{"compound": "low-density non-crystalline InGaZnO4 (mass density 5.53 g/cm³)", "system": "In atom (neighbours O at 2.08, 2.16, 2.17, 2.22, 2.27 and 2.30 Å; nearest metal Zn at 3.01 Å; 4.14 Å from the defect) at an O vacancy with one H 2.1 Å away (charge 0; as H on metal; the missing O was bonded to 2 In and 1 Zn; the metals nearest to the vacant site are In at 2.1 Å, In at 2.1 Å, Zn at 2.4 Å, Zn at 3.6 Å and Zn at 3.6 Å)", "method": "LAK on r2SCAN geometries", "remark": "not checked against measurements; a learned potential made the glass; the structure isn't a minimum in HSE06; it may ionize in a larger cell; the isotropic part lacks core polarization; this form is never the stable one in HSE06", "isotropic ¹¹⁵In HFCC [MHz]": 134, "principal ¹¹⁵In hyperfine coupling constant of least magnitude [MHz]": 130, "¹¹⁵In HFCC (intermediate-magnitude principal component) [MHz]": 131, "principal ¹¹⁵In hyperfine coupling constant of greatest magnitude [MHz]": 140}